Simulation summary

When an O dopant on a Se site in 2H-tungsten(IV) selenide in P6_3/mmc (C_3v-symmetric center with charge 0, 2H host at measured lattice parameters) is calculated with r2SCAN meta-GGA, the average distance between the defect O atom and 3 neighboring W atoms is 2.070 Å and the total spin magnetic moment is 0 μB.